{"formula": "V4Ni2P3", "sg": "Amm2", "case": "(010) surface, 10.5 Å film", "xc": "DFT-r2SCAN", "work function [eV]": 4.10}
{"formula": "TiTa2Nb2", "sg": "#12", "case": "(110) facet, 8.7 Å thick film", "xc": "DFT-r2SCAN", "work function [eV]": 3.96}
{"formula": "Y2CuAl3", "sg": "#156", "case": "(11-20) facet, 6.6 Å thick film", "xc": "DFT-HSE06", "work function [eV]": 3.91}
{"formula": "V3Cr4", "sg": "#160", "case": "(11-20) facet, 6.1 Å thick film", "xc": "DFT-r2SCAN", "work function [eV]": 4.88}
{"formula": "PtNiF2", "sg": "#166", "case": "(11-20) facet, 8.4 Å thick film", "xc": "DFT-r2SCAN", "work function [eV]": 4.46}
{"formula": "HfPd2Sn", "case": "slab model of the (110) surface, thickness ≈ 9 Å, Mg substituted for the outermost Hf", "xc": "DFT-PBEsol", "work function [eV]": 4.43}
{"formula": "Sc3Ru2PdIn3", "sg": "P-62m", "case": "(10-10) surface, 6.6 Å film", "xc": "DFT-r2SCAN", "work function [eV]": 3.67}
{"formula": "Ge2C", "sg": "#141", "case": "(110) facet, 11.0 Å thick film", "xc": "DFT-HSE06", "work function [eV]": 5.16}
{"formula": "La3Ti2N6", "sg": "#139", "case": "(101) facet, 7.7 Å thick film", "xc": "HISS", "work function [eV]": 4.39}
{"formula": "TiNb2Mn3", "sg": "P4/mmm", "case": "(110) surface, 8.5 Å film", "xc": "DFT-r2SCAN", "remark": "doubtful", "work function [eV]": 4.54}
{"formula": "CaZrP", "sg": "#129", "case": "(100) facet, 6.2 Å thick film", "xc": "r²SCAN+SOC", "work function [eV]": 3.49}
{"formula": "Nb4Rh", "sg": "#166", "case": "(0001) facet, 13.8 Å thick film", "xc": "DFT-HSE06", "work function [eV]": 3.82}